Calculated properties

Crystal; Symmetry; Case; Theory; Remark; Result
HfO2; #29; Ti_Hf-O_i pair, charge +1, spin 1/2, about C1 symmetry, nucleus: Ti with 8 O at 1.91 to 2.70 Å, part of the defect, 2.16 Å from the atom with the most spin; PBEsol on HSE06 geometries; "not checked against measurements; this charge is never the stable one; the electron may be partly the host's own; the sign means little, as η is near 1"; CQ(⁴⁷Ti) -34.1 MHz
antiferrodistortive SrTiO3; -; vanadium substituting for Ti, charge 0, spin 1/2, about C1 symmetry, nucleus: Ti with 6 O at 1.87 to 2.05 Å, 3.87 Å from the atom with the most spin, mean of 2 alike; DFT-HSE06; "not checked against measurements; some of the distortion may be the host's own"; "CQ(⁴⁷Ti) 3.80 MHz; EFG asymmetry parameter η 0.57"
anatase (TiO2); -; Ni_Ti, charge +2, spin 1, about C2 symmetry, nucleus: Ti with 6 O at 1.87 to 2.37 Å, 2.37 Å from the atom with the most spin, mean of 2 alike; DFT-HSE06; "not checked against measurements; a lower, rearranged state exists"; "CQ(⁴⁷Ti) 33.8 MHz; EFG asymmetry parameter η 0.18"
m-ZrO2; -; C_O-Ti_Zr pair, charge -1, spin 1/2, on the O site with 4 Zr at a mean 2.21 Å, about C1 symmetry, nucleus: Ti with 6 O at 1.91 to 2.42 Å and 1 C at 1.99 Å, part of the defect, 1.99 Å from the atom with the most spin; r2SCAN on HSE06 geometries; "not checked against measurements; this charge is never the stable one"; CQ(⁴⁷Ti) -50.7 MHz
cubic Y2O3; #206; Ti_Y, charge +2, spin 1/2, on the Y site with 6 O at a mean 2.28 Å, about C1 symmetry, nucleus: Ti with 5 O at 1.85 to 2.13 Å, part of the defect, 2.93 Å from the atom with the most spin; DD-PBE0 on HSE06 geometries; not checked against measurements; CQ(⁴⁷Ti) 18.6 MHz